Calculated properties

Task: estimate the r2SCAN+rVV10 result for the etch step (*Si)2(*SiCl)Si• + COF2(g) → (*Si)2(*SiCl)SiF + COF(g) (the dangling bond taking F from COF2) on (2×1) Si(100) with one chlorine atom chemisorbed on each atom of the surface dimers (supercell cross-section 1.18 nm²).
Answer: zero-point energy difference, transition state minus isolated reactants -0.07 eV and ZPE(separated products) − ZPE(separated reactants) -0.08 eV

Task: estimate the LC-ωPBE-D3(BJ)/SMD//B3LYP-D4 result for the aqueous oxidation of the Si-Si bond of SiH-Si across the dimer of a nine-atom cage cut from Si(100) and capped with H (a cluster model of silicon) by HO2⁻ (microsolvated by 3 additional H2O, c(etchant) = 1 mol/L, oxidation in multiple steps) (remark: this method missed its lab check).
Answer: Gibbs free energy of the reactant complex relative to the separated reactants at 25 °C 20.6 kJ/mol, free energy of the Si–O bond-forming transition state TS1 relative to the isolated reactants at 25 °C 38.3 kJ/mol, ΔG(INT) vs. separated reactants (bond intact, 25 °C) 31.6 kJ/mol, relative free energy ΔG of transition state 2 (Si–O formation with rupture of Si–Si and O–O) at 25 °C with the separated reactants taken as zero 69.0 kJ/mol and ΔG(separated reactants → product complex) at 25 °C -470.6 kJ/mol

Task: estimate the LAK on r2SCAN geometries result for an O atom (bonded to 2 In, 1 Ga and 1 Zn; 3.56 Å from the defect) at an O vacancy (charge 0; the missing O was bonded to 1 In and 2 Ga; nearest metals Ga at 1.4 Å, Ga at 1.5 Å, In at 2.3 Å, In at 3.3 Å and In at 3.7 Å) in amorphous InGaZnO$_4$ generated with a cooling rate of 270 K/ps (remark: such values missed their lab check; a learned potential made the glass; includes a lasting rearrangement of the glass).
Answer: C_Q(¹⁷O) 2.61 MHz

Task: estimate the PBEsol on r2SCAN geometries result for interstitial Ni in Ta2C (P-3m1) (remark: not checked against measurements).
Answer: solution energy of Ni relative to bulk Ni 3.41 eV

Task: estimate the transition-state theory on r2SCAN+rVV10 result for tetrakis(dimethylamido)hafnium adsorbed on a full inhibitor layer of trimethoxy(phenyl)silane (bound by SiPh(OMe)3 → SiC9H13O3* + ½ H2; 1.3 per nm²), less one molecule per cell, on clean W(110) surface (simulation cell cross-section 1.48 nm²) (remark: not checked against measurements; with estimated vibrations).
Answer: Arrhenius E$_a$ for molecular desorption at 250 °C 2.93 eV, log10 of the desorption prefactor of the molecularly adsorbed species in s⁻¹ at 250 °C 23.7, log10 k$_{des}$ (k$_{des}$ in s⁻¹) for desorption of the intact molecule at 150 °C -11.2, log10 k$_{des}$ (k$_{des}$ in s⁻¹) for desorption of the intact molecule at 250 °C -4.5 and log10 k$_{des}$ (k$_{des}$ in s⁻¹) for desorption of the intact molecule at 350 °C 0.0

Task: estimate the rev-vdW-DF2 result for Al(CH$_3$)$_2$F on Mo(110) (remark: a pose with a barely broken bond is lower; some starts fell apart, so it may be short-lived).
Answer: shortest adsorbate-to-substrate Al–Mo bond distance 2.78 Å, shortest adsorbate-to-substrate C–Mo bond distance 2.50 Å, shortest adsorbate-to-substrate F–Mo bond distance 2.20 Å, longest aluminum-carbon bond length in the adsorbate 2.06 Å and internal Al-F bond length of the adsorbate 1.80 Å

Task: estimate the scalar-relativistic r2SCAN result for the isolated neutral He–Pd diatomic system (lowest unrestricted SCF solution located).
Answer: ⟨S^2⟩ at 0.07 Å separation 0.00, ⟨S^2⟩ at 0.1 Å separation 0.00, ⟨S^2⟩ at 0.125 Å separation 0.00, ⟨S^2⟩ at 0.15 Å separation 0.00, ⟨S^2⟩ at 0.2 Å separation 0.00 and ⟨S^2⟩ at 0.25 Å separation 0.00

Task: estimate the rev-vdW-DF2 result for the band of the symmetric Si-Cl stretch of Cl bonded to Si (one mode per cell) at the reacting site after the step O-H* + Si2Cl6 → O-Si(SiCl3)Cl2* + HCl (SiCl3 = trichlorosilyl) on amorphous SiO$_2$ with 4.1 OH/nm² (supercell cross-section 1.5 nm²) (remark: one small patch, and a learned potential made the glass; the product may have lower forms).
Answer: average interatomic distance in the bonds that stretch 2.054 Å

Q: What does r2SCAN with HSE06 band edges give for Co$_\text{In}$ in ordered In$_{0.125}$Al$_{0.875}$N (Cm) (chemically ordered alloy) (remark: less sure for a partly filled d or f shell; the host's gap may be too narrow; this method missed its lab check)?
A: The transition level ε(+2/+1) measured from the VBM is 0.58 eV, the transition level ε(+2/+1) measured down from the CBM is 3.95 eV, the transition level ε(+1/0) measured from the VBM is 1.14 eV, the donor ionization energy (+1/0) is 3.39 eV, the acceptor ionization energy (0/−1) is 2.46 eV and the transition level ε(0/−1) measured down from the CBM is 2.07 eV.

Task: estimate the HSE06 on r2SCAN geometries result for an O atom (bonded to 3 In at 2.09 to 2.15 Å) (the lower in coupling of 2 such) in amorphous In$_2$O$_3$ (no defects, quench #2) (remark: such values missed their lab check; a learned potential made the glass).
Answer: C_Q(¹⁷O) 4.01 MHz

Q: What does ωB97X-D3(BJ) give for gaseous Ru(CO)3(thf)⁺ (doublet, cation of: tricarbonyl(tetrahydrofuran)ruthenium)?
A: The highest integrated spin density on one carbonyl ligand (Hirshfeld partitioning) is 0.01 and the Hirshfeld spin population on the tetrahydrofuran ligand is 0.01.

Q: What does B3LYP-D4/C-PCM give for the aqueous cleavage of the Si-Si bond of Si(OH)-Si across the dimer of a nine-atom cage cut from Si(100) and capped with H (a cluster model of silicon) by F⁻ (3 further explicit waters, etchant at 1 mol/L, associative path) (remark: this method missed its lab check)?
A: The ΔG(lower → upper point) at T = 25 °C using the barrier-determining pair from ωB97M-V is 75.2 kJ/mol.

Q: What does r2SCAN+rVV10 give for Ca-doped polar orthorhombic HfO$_2$ (Pca2₁) with Ca on 3.12% of cation sites and charge-compensating vacancies on 1.56% of O sites ((111) thin film under +3% epitaxial strain, equal biaxial, one Hf$_{31}$CaO$_{63}$ SQS supercell, single-domain, Cartesian 1 along the longest lattice vector of the polar cell, 3 along +P with fluorite as the zero of polarization) (remark: not checked against measurements; functionals disagree widely)?
A: The piezoelectric strain coefficient d$_{33}$,f of a clamped thin film, normal to the film plane is 3.29 pm/V.

Task: estimate the r2SCAN + SOC result for Zr$_2$Be$_{17}$ (R$\bar{3}$m) (structure optimized with r2SCAN).
Answer: ρ₀λ product along a (constant mean free path approximation) 18.6 ×10⁻¹⁶ Ω m², ρ₀λ product along c (constant mean free path approximation) 17.8 ×10⁻¹⁶ Ω m² and constant-mean-free-path ρλ (harmonic mean over the three principal axes) 18.3 ×10⁻¹⁶ Ω m²

Task: estimate the DD-r2SCAN result for Ta$_\text{Si}$ in beta-silicon nitride (total spin moment of 0 μB in the -1 charge state and 1 μB in the -2 charge state) (remark: the spin is unsure).
Answer: transition level ε(−1/−2) measured from the VBM 5.70 eV and transition level ε(−1/−2) measured down from the CBM 1.25 eV

Task: estimate the HSE06 on r2SCAN+rVV10 geometries result for 2H-WS$_2$:Nb (P63/mmc, 12.5% W-site substitution, [Nb] = 2.3×10²¹ cm⁻³) (layered crystal in bulk form, neutral dopant superlattice, r2SCAN+rVV10 cell parameters of the undoped host, SOC excluded) (remark: this method missed its lab check).
Answer: calculated carrier-induced bandgap shift at matched hole density (undoped host, uniform neutralising background) -0.065 eV, optical effective mass of the undoped host with the same number of holes in a jellium background 0.759 mₑ and unscreened plasma energy of the pristine host with as many holes and a uniform compensating background charge 2.04 eV